Calculated properties

We ran r2SCAN meta-GGA on tetragonal Ir<sub>2</sub>ZnGa(1 1 0) [P4/mmm] (12.7 Å thick layer) and found that its specific surface energy is 2.01 J/m².

We ran DFT-LDA on rhombohedral Sr<sub>2</sub>AsCl(11-20) [R-3m] (6.7 Å thick layer) and found that its specific surface energy is 0.94 J/m².

When the (11-20) surface of TaNbN2 [P-6m2] (8.8 Å film) is calculated with r2SCAN meta-GGA, the specific surface energy is 3.32 J/m².

We ran MACE-MPA-0 (machine-learned potential) on the (11-20) surface of YSc2S3 [P-3m1] (7.4 Å film) and found that its specific surface energy is 0.86 J/m².

We ran MACE-MPA-0 (machine-learned potential) on orthorhombic YbNiC<sub>2</sub>(0 1 0) [Amm2] (4.5 Å thick layer) and found that its specific surface energy is 2.22 J/m².

We ran DFT (PBEsol) on the (11-20) surface of Ag2PbMnCl6 [R-3] (13.3 Å film) and found that its specific surface energy is 0.18 J/m².

When monoclinic AgOF(0 1 0) [C2/m] (7.2 Å thick layer) is calculated with r2SCAN meta-GGA (remark: doubtful: the cell's symmetry or starting geometry may have kept it from a lower structure), the specific surface energy is 0.25 J/m².

We ran r2SCAN+rVV10 on orthorhombic YCo<sub>2</sub>AlC(1 0 0) [Cmcm] (7.6 Å thick layer) and found that its specific surface energy is 2.48 J/m².

We ran PET-OMat-S (machine-learned potential) on rhombohedral Ca<sub>4</sub>S<sub>3</sub>(10-11) [R-3m] (3.4 Å thick layer) and found that its specific surface energy is 0.57 J/m².

We ran DFT-LDA on the (101) surface of Sc5Ru4Ga [P4/mmm] (9.4 Å film) (remark: doubtful: it includes the strain energy of another functional's geometry) and found that its specific surface energy is 2.37 J/m².

When tetragonal CoPd<sub>2</sub>(0 0 1) [I4/mmm] (22.2 Å thick layer) is calculated with MEAM (force field), the specific surface energy is 1.87 J/m².

When rhombohedral Na<sub>4</sub>AgCl<sub>5</sub>(11-20) [R-3m] (5.9 Å thick layer) is calculated with PET-MAD-S 1.6 (machine-learned potential), the specific surface energy is 0.40 J/m².

We ran vdW-DF-C09 on trigonal Ir<sub>2</sub>RhCo<sub>3</sub>(11-20) [P3m1] (3.9 Å thick layer) (remark: doubtful: it includes the strain energy of another functional's geometry) and found that its specific surface energy is 3.32 J/m².

We ran DFT (PBEsol) on the (100) surface of MgZn2S3 [I-4m2] (7.7 Å film) and found that its specific surface energy is 0.54 J/m².

When monoclinic Zr<sub>2</sub>PdSe<sub>6</sub>(1 0 0) [C2/m] (9.9 Å thick layer) is calculated with BEEF-vdW (remark: doubtful: it includes the strain energy of another functional's geometry), the specific surface energy is 0.47 J/m².

We ran r2SCAN+rVV10 on tetragonal MoCu(1 1 0) [P4/mmm] (5.4 Å thick layer) (remark: doubtful: it includes the strain energy of another functional's geometry) and found that its specific surface energy is 3.05 J/m².

When orthorhombic Mg<sub>3</sub>SSe<sub>2</sub>(1 0 0) [Immm] (9.5 Å thick layer) is calculated with DFT (PBEsol), the specific surface energy is 0.91 J/m².

When tetragonal Y<sub>2</sub>CuGa(1 1 0) [P4/mmm] (12.1 Å thick layer) is calculated with r2SCAN meta-GGA, the specific surface energy is 1.13 J/m².

We ran DFT-LDA on orthorhombic Mg<sub>2</sub>ZrIr<sub>3</sub>(0 1 0) [Cmmm] (13.4 Å thick layer) (remark: doubtful: it includes the strain energy of another functional's geometry) and found that its specific surface energy is 2.44 J/m².

We ran r2SCAN meta-GGA on tetragonal BaPt<sub>2</sub>Al<sub>2</sub>(1 0 0) [P4/nmm] (11.1 Å thick layer) and found that its specific surface energy is 0.87 J/m².

We ran MACE-MPA-0 (machine-learned potential) on cubic MnRuNiGa(1 1 0) [F-43m] (8.3 Å thick layer) and found that its specific surface energy is 1.71 J/m².

We ran WC on monoclinic Au<sub>2</sub>GaTe<sub>3</sub>(0 1 0) [Cc] (19.7 Å thick layer) (remark: doubtful: it includes the strain energy of another functional's geometry) and found that its specific surface energy is 0.39 J/m².

We ran BEEF-vdW on monoclinic SrAsH(1 1 0) [P2<sub>1</sub>/m] (6.3 Å thick layer) (remark: doubtful: it includes the strain energy of another functional's geometry) and found that its specific surface energy is 0.36 J/m².

When tetragonal Ti<sub>4</sub>Nb<sub>4</sub>Zn(1 0 0) [I4/mmm] (9.4 Å thick layer) is calculated with BEEF-vdW (remark: doubtful: it includes the strain energy of another functional's geometry), the specific surface energy is 2.16 J/m².